Calculated properties

When an adlayer of Me-amd on Cu(111) (0.9 nm² cell, Me-amd: N,N'-dimethylacetamidinate) is calculated with RPBE//rev-vdW-DF2 (remark: not checked against measurements), the coverage-dependent average formation energy per adsorbate, θ = 1.1 nm⁻², relative to CH₄, NH₃ and H₂ in the gas phase is 5.76 eV, the coverage-dependent average formation energy per adsorbate, θ = 2.2 nm⁻², relative to CH₄, NH₃ and H₂ in the gas phase is 5.83 eV, the coverage-dependent average formation energy per adsorbate, θ = 3.3 nm⁻², relative to CH₄, NH₃ and H₂ in the gas phase is 6.35 eV and the coverage-dependent average formation energy per adsorbate, θ = 4.4 nm⁻², relative to CH₄, NH₃ and H₂ in the gas phase is 7.40 eV.

We ran optB88-vdW//rev-vdW-DF2 on an adlayer of CH2CHCH2 on Al/Co-terminated CoAl(110) (0.91 nm² cell) (remark: not checked against measurements) and found that its mean energy of formation per adsorbate from CH₄(g) and H₂(g) at 1.1 per nm² is 2.03 eV, its mean energy of formation per adsorbate from CH₄(g) and H₂(g) at 2.2 per nm² is 2.02 eV, its mean energy of formation per adsorbate from CH₄(g) and H₂(g) at 3.3 per nm² is 2.07 eV, its mean energy of formation per adsorbate from CH₄(g) and H₂(g) at 4.4 per nm² is 2.10 eV and its mean energy of formation per adsorbate from CH₄(g) and H₂(g) at 6.6 per nm² is 3.00 eV.

When Rh(111) slab with a CHC adsorbate layer (A = 1.01 nm²) is calculated with RPBE//rev-vdW-DF2 (remark: the surface itself rearranges), the mean energy of formation per adsorbate from CH₄(g) and H₂(g) at 4.0 per nm² is 3.26 eV, the mean energy of formation per adsorbate from CH₄(g) and H₂(g) at 5.0 per nm² is 3.37 eV, the mean energy of formation per adsorbate from CH₄(g) and H₂(g) at 6.0 per nm² is 3.47 eV, the mean energy of formation per adsorbate from CH₄(g) and H₂(g) at 7.0 per nm² is 3.57 eV, the mean energy of formation per adsorbate from CH₄(g) and H₂(g) at 7.9 per nm² is 3.80 eV and the mean energy of formation per adsorbate from CH₄(g) and H₂(g) at 8.9 per nm² is 3.99 eV.

We ran optB88-vdW//rev-vdW-DF2 on a N(CH₃)₂ adlayer on the Si-terminated PtSi(011) surface (axes b < a < c) (A = 1.58 nm²) (remark: not checked against measurements) and found that its coverage-dependent average formation energy per adsorbate, θ = 0.6 nm⁻², relative to CH₄, NH₃ and H₂ in the gas phase is 0.40 eV, its coverage-dependent average formation energy per adsorbate, θ = 1.9 nm⁻², relative to CH₄, NH₃ and H₂ in the gas phase is 0.38 eV, its coverage-dependent average formation energy per adsorbate, θ = 2.5 nm⁻², relative to CH₄, NH₃ and H₂ in the gas phase is 0.38 eV, its coverage-dependent average formation energy per adsorbate, θ = 3.2 nm⁻², relative to CH₄, NH₃ and H₂ in the gas phase is 0.39 eV, its coverage-dependent average formation energy per adsorbate, θ = 3.8 nm⁻², relative to CH₄, NH₃ and H₂ in the gas phase is 0.40 eV and its coverage-dependent average formation energy per adsorbate, θ = 4.4 nm⁻², relative to CH₄, NH₃ and H₂ in the gas phase is 0.45 eV.

We ran rev-vdW-DF2 on an adlayer of atomic Ni on Si-terminated NiSi2(111) (1.15 nm² cell) (remark: not checked against measurements) and found that its E_form per adsorbate (mean, 0.9 nm⁻², μ_Ni = bulk Ni) is -0.28 eV and its E_form per adsorbate (mean, 2.6 nm⁻², μ_Ni = bulk Ni) is -0.30 eV.

We ran RPBE//rev-vdW-DF2 on an adlayer of CN on Al-terminated RuAl(100) (1.07 nm² cell) (remark: not checked against measurements; at best metastable in rev-vdW-DF2; may be far too high, as forms that rebuild the surface were set aside) and found that its coverage-dependent average formation energy per adsorbate, θ = 14.9 nm⁻², relative to CH₄, NH₃ and H₂ in the gas phase is 3.82 eV.

When CN/t-MoSi₂(112), Si-terminated surface (A = 1.24 nm²) is calculated with RPBE//rev-vdW-DF2 (remark: not checked against measurements; the surface itself rearranges; lies above a mixture of thinner and denser layers in rev-vdW-DF2; may be far too high, as forms that rebuild the surface were set aside), the coverage-dependent average formation energy per adsorbate, θ = 12.9 nm⁻², relative to CH₄, NH₃ and H₂ in the gas phase is 3.48 eV.

We ran RPBE//rev-vdW-DF2 on an adlayer of acac on Ni-terminated δ-Ni2Si(100) (axes b < a < c) (1.05 nm² cell, acac: acetylacetonate) (remark: not checked against measurements; a forced packing, past saturation) and found that its coverage-dependent average formation energy per adsorbate, θ = 4.8 nm⁻², relative to CH₄, H₂O and H₂ in the gas phase is 7.61 eV.

When atomic C overlayer on the Co-Si co-terminated (100) face of CoSi (A = 1.17 nm²) is calculated with rev-vdW-DF2 (remark: not checked against measurements; the surface itself rearranges; may be far too high, as forms that rebuild the surface were set aside), the mean energy of formation per adsorbate from CH₄(g) and H₂(g) at 10.2 per nm² is 2.64 eV.

We ran RPBE//rev-vdW-DF2 on an adsorbed OH layer on the Si-terminated (021) surface of C49-phase TiSi₂ (lattice constants a < c < b) (A = 1.36 nm²) (remark: not checked against measurements; the surface itself rearranges; lies above a mixture of thinner and denser layers in rev-vdW-DF2) and found that its mean energy of formation per adsorbate from H₂O(g) and H₂(g) at 14.7 per nm² is -0.61 eV.

When an overlayer of N(CH₃)₂ species on the ZrSi₂(021) slab terminated by Si atoms (bulk axes c < a < b) (A = 0.92 nm²) is calculated with r2SCAN+rVV10//rev-vdW-DF2 (remark: not checked against measurements), the coverage-dependent average formation energy per adsorbate, θ = 1.1 nm⁻², relative to CH₄, NH₃ and H₂ in the gas phase is 0.63 eV, the coverage-dependent average formation energy per adsorbate, θ = 2.2 nm⁻², relative to CH₄, NH₃ and H₂ in the gas phase is 1.04 eV, the coverage-dependent average formation energy per adsorbate, θ = 3.3 nm⁻², relative to CH₄, NH₃ and H₂ in the gas phase is 1.21 eV, the coverage-dependent average formation energy per adsorbate, θ = 4.4 nm⁻², relative to CH₄, NH₃ and H₂ in the gas phase is 1.36 eV and the coverage-dependent average formation energy per adsorbate, θ = 5.5 nm⁻², relative to CH₄, NH₃ and H₂ in the gas phase is 1.56 eV.

When atomic Ni adlayer on Al/Ni-terminated NiAl(110) (A = 0.94 nm²) is calculated with r2SCAN+rVV10//rev-vdW-DF2 (remark: not checked against measurements; lies above a mixture of thinner and denser layers in rev-vdW-DF2; may include the slab's own magnetism; the program warned about an electronic state), the E_form per adsorbate (mean, 10.7 nm⁻², μ_Ni = bulk Ni) is 0.53 eV and the E_form per adsorbate (mean, 14.9 nm⁻², μ_Ni = bulk Ni) is 0.37 eV.

When atomic bromine adsorbed as a layer on Al-terminated Al₃Ta(110) (A = 1.4 nm²) is calculated with rev-vdW-DF2 (remark: not checked against measurements; lies above a mixture of thinner and denser layers in rev-vdW-DF2), the E_form per adsorbate (mean, 5.7 nm⁻², Br₂(g) reference) is -1.90 eV.

When the CN adlayer on the Al-terminated Al₃Ti(110) surface (A = 1.4 nm²) is calculated with r2SCAN+rVV10//rev-vdW-DF2 (remark: not checked against measurements; the surface itself rearranges; at best metastable in rev-vdW-DF2; may be far too high, as forms that rebuild the surface were set aside), the coverage-dependent average formation energy per adsorbate, θ = 10.0 nm⁻², relative to CH₄, NH₃ and H₂ in the gas phase is 2.47 eV.

When an adlayer of NH2 on Mo(321) (1.11 nm² cell) is calculated with r2SCAN+rVV10//rev-vdW-DF2, the mean energy of formation per adsorbate from NH₃(g) and H₂(g) at 12.6 per nm² is -1.00 eV and the mean energy of formation per adsorbate from NH₃(g) and H₂(g) at 16.2 per nm² is -0.66 eV.

When atomic nitrogen adsorbed as a layer on Ni(111) (A = 0.85 nm²) is calculated with r2SCAN+rVV10//rev-vdW-DF2 (remark: not checked against measurements), the E_form per adsorbate (mean, 1.2 nm⁻², N₂(g) reference) is -0.25 eV, the E_form per adsorbate (mean, 4.7 nm⁻², N₂(g) reference) is -0.22 eV and the E_form per adsorbate (mean, 7.1 nm⁻², N₂(g) reference) is -0.13 eV.